Crystal; Case; Functional; Remark; Result
a-HfO2 with a surface OH coverage of 6.7 per nm²; reaction O-H* + WF6 → O-WF5* + HF, surface cell area 1.19 nm²; r2SCAN+rVV10; one patch of a glass that a learned potential made; d(W–O) of the new bond in the product 1.77 Å
hydroxylated (101) surface of α-cristobalite SiO2, 4.9 OH nm⁻², all single silanols; "reaction O-WF5* + H2O + H2O → O-WF4(OH)* + HF + H2O (co-reactant's ligand exchange; following O-H* + WF6 → O-WF5* + HF; the grafted W is bonded to one O of the surface), 1.63 nm² supercell"; r2SCAN+rVV10; -; d(W-O) of the new bond, product 1.85 Å